Crystal	Case	Method	d_min(Al_ads···Cl_surf), nonbonded [Å]
AlMe2Cl adsorbed on Si(111), with one Cl on each top Si atom	coverage 0.87 per nm², intact	r2SCAN+rVV10	3.46